Y2O3 (yttrium(III) oxide) (Ia-3), C-type structure, uniaxial tensile stress along [100] by r2SCAN => length of the most stretched Y–O bond at 12.5% tensile strain 2.361 Å, length of the most stretched Y–O bond at 15% tensile strain 2.386 Å, length of the most stretched Y–O bond at 17.5% tensile strain 2.413 Å